Crystal  Space group  System  Theory  Remark  Result
AlGaO3  R-3c  -  r2SCAN  -  volume per atom 9.2 Å³/atom
AlN3W2  Immm  pressure: 16 GPa  PBE  -  volume per atom 9.1 Å³/atom
ordered Zr0.25Ti0.75N  Cmmm  +3% [100] uniaxial strain  r2SCAN  -  longest Zr–neighbour distance in the first coordination sphere 2.267 Å; average transverse strain -0.681 %
ordered Mg0.25Cd0.75O  P3m1  -0.5% [0001] uniaxial strain  PET-OMAD-S (machine-learned potential)  -  strain-induced change in total energy 0.092 meV per atom; uniaxial stress (tension positive) -0.363 GPa
WVS2Se2  -  sheet  revPBE  doubtful  WF 5.24 eV
ordered W0.5Mo0.5  Cmmm  (100) in-plane biaxial strain of +0.8%  LDA  -  computed E_gap 0.00 eV
RbLiBi2O4  C2  -  PBE  doubtful  harmonic mean of the directional hole effective masses 2.245 m_e
CrMnO4Sr  Pmmn  -  PBE+U  -  ΔE_f -2.52 eV/atom
Mn3PtNi2Sb3  P3m1  -  PBEsol  -  volume per atom 17.4 Å³/atom
SnZnPCl  -  sheet  PBEsol  doubtful  EA 4.38 eV
CGeSi2  P3m1  pressure: 4 GPa  PET-OMAD-S (machine-learned potential)  -  volume per atom 13.9 Å³/atom
Cd2HgS3  Imm2  -  PBE  without LO-TO splitting  highest optical phonon frequency at Γ 283 cm-1
ordered Sn0.5Si0.5O2  Cmmm  sheared by +1.8% between the [100] and [001] axes  CHGNet 0.3.0 (machine-learned potential)  -  lowest zone-centre optic mode frequency (negative when imaginary) 117.1 cm-1
LaNbO6Sr2  P4/mmm  -  MACE-MPA-0 (machine-learned potential)  -  volume per atom 16.5 Å³/atom
Sc3Al2N5  C2/m  -  PET-OMAD-S (machine-learned potential)  -  lowest zone-centre optic mode frequency (negative when imaginary) 187.6 cm-1
ordered PbZr0.5Ti0.5O3  Pmm2  (010) in-plane biaxial strain of +2%  PET-OMAD-S+D3(BJ) (machine-learned potential)  -  volume per atom 13.5 Å³/atom